Calculated properties

We ran RPBE on ScSn2BiO6 in P4/mmm and found that its cell volume per atom is 15.3 Å³/atom. We ran PBE on Ge1 O3 Ti1 in Amm2, #38 and found that its cell volume per atom is 12.6 Å³/atom. When O4 Sn1 Zn3 in P3m1, #156 is calculated with MACE-MPA-0 (machine-learned potential), the cell volume per atom is 13.8 Å³/atom. When Cd4 O4 Sb1 Y1 in P4/mmm, #123 is calculated with SevenNet-l3i5 (machine-learned potential), the cell volume per atom is 18.7 Å³/atom.